Computed values

Pentakis(dimethylamido)tantalum adsorbed on a full inhibitor layer of (dimethylamino)trimethylsilane (bound by SiMe3(NMe2) + H* → SiC3H9* + C2H7N; 2.8 per nm²), less one molecule per cell, on amorphous SiO2 with 4.1 OH per nm² (1.45 nm² cell) was studied in r2SCAN+rVV10 (remark: not checked against measurements; one patch of a glass that a learned potential made; the slab has a lower form), where its molecular adsorption energy (negative if bound) equals -0.70 eV. As7Lu2Ni12 (space group P-6) (structure optimized with r2SCAN) was studied in DFT-r2SCAN, where its mean Fermi velocity equals 2.14 ×10⁵ m/s. Within r2SCAN-D4//ωB97X-D3(BJ), the gas-phase dissociative ionization e⁻ + CHF=CF → CHFC⁺ + F + 2 e⁻ (parent molecule: 1,2-difluorovinyl radical) (remark: not checked against measurements) is found to have a thermochemical threshold energy at 0 K of 15.54 eV. A Zr atom (bonded to 4 I) of gaseous zirconium tetraiodide (ZrI4) (in the isolated-molecule limit) was studied in r2SCAN on r2SCAN+rVV10 geometries, where its Bader charge of Zr (ground state) equals 1.92 e and its Bader charge of Zr (with the core hole, counting its charge) equals 1.64 e. A Si self-interstitial (Si(i)) in Si2Ti (space group Fddd) (cell axes in order of increasing length a, b, c) was studied in DFT-r2SCAN (remark: not checked against measurements), where its migration volume (along b) equals 0.8 Å³, its Vineyard attempt frequency (along b) equals 3.0 THz and its magnitude of the saddle's imaginary frequency (along b) equals 2.6 THz. Within r2SCAN-D4//ωB97X-D3(BJ), the gas-phase dissociative electron attachment e⁻ + Al(EtCp)Me → Al(EtCp) + CH3⁻ (remark: not checked against measurements) is found to have a thermochemical threshold energy at 0 K of 1.28 eV. An O atom (neighbours Ga at 1.91 Å (which has 3 O), Zn at 2.02 Å (4 O), Zn at 2.07 Å (4 O), Zn at 2.08 Å (4 O); 2.74 Å from the defect) at an O vacancy (charge 0; the missing O was bonded to 2 Ga and 1 Zn; nearest metals Ga at 1.4 Å, Ga at 1.5 Å, Zn at 2.8 Å, In at 2.9 Å and In at 3.4 Å) in InGaZnO4 with an amorphous structure was studied in LAK ΔSCF on r2SCAN geometries (remark: not checked against measurements; a learned potential made the glass; includes a lasting rearrangement of the glass), where its core-level O 1s binding-energy shift (relative to its element's mean in the defect-free film) equals -0.39 eV. An O atom (neighbours Zn at 1.92 Å (which has 4 O), Ga at 1.95 Å (5 O), In at 2.19 Å (5 O), In at 2.22 Å (6 O)) in amorphous InGaZnO_x (In/Ga/Zn molar ratio 1/2/1) (quenched structure 3, no defects, broadening of 1 eV, energy axis shifted so the ZnO peak matches experiment) was studied in LAK with a full core hole on r2SCAN geometries (remark: such values missed their lab check; a learned potential made the glass), where its onset of the O K-edge absorption (where the cross-section reaches 0.25 Mb) equals 531.81 eV, its centroid of the O K-edge absorption (over 528 to 548 eV) equals 539.04 eV, its peak energy of the O K-edge absorption (1st of 2 peaks) equals 533.9 eV and its peak energy of the O K-edge absorption (2nd of 2 peaks) equals 541.4 eV.